First-principles data

Bi1 Ge1 Rh2 in Pmc21; r²SCAN; first-neighbor distance r(Rh–Ge): 2.37 Å; first-neighbor distance r(Rh–Bi): 2.68 Å
In1 Nb1 O6 Ti1 in P-31c; r²SCAN; first-neighbor distance r(Ti–O): 1.96 Å; first-neighbor distance r(Nb–O): 1.98 Å; first-neighbor distance r(In–O): 2.19 Å
Ga1 Sc2 in P63/mmc; r²SCAN; first-neighbor distance r(Sc–Ga): 2.77 Å; shortest Sc–Sc distance: 3.06 Å
C7H4AsF7N4S3 in P-1; r2SCAN+rVV10; first-neighbor distance r(C–H): 1.08 Å; first-neighbor distance r(C–N): 1.32 Å; first-neighbor distance r(C–F): 1.34 Å; shortest C–C distance: 1.38 Å; first-neighbor distance r(N–S): 1.53 Å; first-neighbor distance r(As–F): 1.73 Å